Calculated properties

Within LDA on r2SCAN+rVV10 geometries, a free-standing (112) film of 8 cation layers cut from tetragonal (P42/nmc) Hf0.5Zr0.5O2 (indexed on a 3.6 × 3.6 × 5.2 Å cell, Hf and Zr in alternate planes, with 1 HCl taken up on each face per 37 Å² cell) (remark: not checked against measurements) is found to have a bulk energy of the parent phase with respect to monoclinic P21/c bulk of 84.7 meV per cation.

Within rev-vdW-DF2, the reaction COH* → OH* + C* on Rh(100) (remark: not checked against measurements) is found to have a reaction energy for separately adsorbed reactants and products of -0.43 eV.

Within PBEsol on r2SCAN geometries, Nb on the Ti site in TiSi (titanium monosilicide) (space group No. 62) (remark: not checked against measurements) is found to have a defect formation energy of dissolved Nb, chemical potentials fixed by bulk Nb and bulk Ti of 0.29 eV.

a shorted capacitor of wurtzite Al0.67Sc0.33N (0001) between Mo(110) electrodes (8 cation planes thick, ordered alloy with zigzag chains of the rarer cation, bcc Mo strained to fit the film, abrupt single-domain model, polarized from bottom to top, with one N vacancy in the layer of cation plane 7 from the bottom, one per 83 Å², neutral cell) was studied in r2SCAN+rVV10 (remark: not checked against measurements; includes a slide or shear of the stack), where its ΔE_vac (ref. N2, 0 K, uncorrected) equals 4.43 eV.

Within r2SCAN ΔSCF on r2SCAN+rVV10 geometries, an O atom (in C3H10NOSn; bonded to H and Sn, and to Ga of the surface) of the adsorbed product of the step O-SnMe(NMe2)2* + H2O → O-SnMe(NMe2)(OH)* + HNMe2 (earlier: SnMe(NMe2)3 binds at O-H and loses NMe2 as HNMe2) on am-InGaZnO4 with a surface OH concentration of 6.9 per nm² (coverage 0.86 per nm²) (remark: not checked against measurements; one small patch, and a learned potential made the glass; the surface is metastable, as it has a lower form; the product may have lower forms) is found to have an O 1s chemical shift referenced to the oxygen atom bonded to 2 H in the free H2O molecule of -3.49 eV, an O 1s binding-energy shift excluding final-state relaxation, relative to O coordinated to 2 H in gaseous H2O of 0.01 eV and an O 1s core-level shift minus its initial-state part, relative to O bonded to 2 H in gas-phase H2O of -3.50 eV.

Within LAK on r2SCAN geometries, a Zn atom (bonded to 4 O; 3.33 Å from the defect) at interstitial H (charge +1; as a hydroxyl; nearest metals Zn at 2.5 Å, Ga at 2.7 Å, In at 2.8 Å, Zn at 3.0 Å and Zn at 3.1 Å) in amorphous 1:3:6 indium-gallium-zinc oxide (remark: such values missed their lab check; a learned potential made the glass) is found to have a ⁶⁷Zn quadrupole coupling constant (C_Q) of 26.4 MHz.

the surface reaction Si3H8* → SiH3SiH2* + SiH3* on C54 TiSi2(131) (Si/Ti termination, a < b < c setting) was studied in harmonic transition-state theory on r2SCAN+rVV10//rev-vdW-DF2 (remark: the same calculation in rev-vdW-DF2 missed its lab check on barriers; an adsorbate has partly split; it probably has a faster way to split; only an estimate, as no saddle converged), where its log10 of the reverse rate constant in s⁻¹ at 300 °C, per site at unit coverages equals -1.6.

Within CCSD(T)//PBE0-D3(BJ), the gas-phase reaction PtF5 → PtF4 + F (remark: not checked against measurements; spin-orbit coupling is treated only roughly; the program warned about an electronic state) is found to have a bond dissociation energy at 298 K (as an enthalpy) of 126.9 kJ/mol.

tetragonal (P42/nmc) HfO2 with Al on 3.12% of the cation sites and V on 3.12% of the cation sites (stress-free, one quasi-random Hf30AlVO64 cell) was studied in PBEsol (remark: the same calculation in r2SCAN+rVV10 missed its lab check; the tetragonal cell is distorted, and is tetragonal only on average), where its energy relative to the polar orthorhombic Pca2_1 phase equals 26.3 meV per formula unit.

Within HSE06 ΔSCF on r2SCAN+rVV10 geometries, a C atom (in CH3AlClO3; bonded to 2 H, O and Al) of the adsorbed product of the step O-AlMeCl* + O3 → O-AlCl(CH2-OOOH)* (earlier: AlMe2Cl monomer binds at O-H and loses Me as CH4) on hydroxyl-covered (0001) face of alpha-Al2O3 bearing 15.3 bridged OH groups per square nanometre (coverage 0.73 per nm²) (remark: its lab check passed, but had no case like this; the product may have lower forms) is found to have a C 1s core-level binding energy (CLBE, from the surface's pre-adsorption vacuum level, aligned to one measured peak) of 288.98 eV.

Within optB86b-vdW on r2SCAN geometries, vacancy-assisted Re migration in Al1 Sc1 (space group No. 221) (starting from Re on Sc's site and a vacancy of Sc, whose lowest pair has Re moved to Al's site) (remark: not checked against measurements; the host rearranges differently round the pair and the lone vacancy) is found to have a vacancy–solute binding energy, positive for attraction of 0.89 eV.

Within rev-vdW-DF2, adsorbed H2 on CoSi(100) (mixed Co/Si termination, 13.7 Si/nm² preadsorbed) (1.17 nm² cell) (remark: this method missed its lab check on clean surfaces) is found to have an adsorption energy ΔE_ads (exothermic negative) of -0.06 eV.